Computed values

1. rhombohedral Sc4NiPd2Zn [#166]: HISS+SOC calculated bandgap 0.00 eV
2. monoclinic Na3SiTe3 [#12]: sX-LDA calculated bandgap 1.84 eV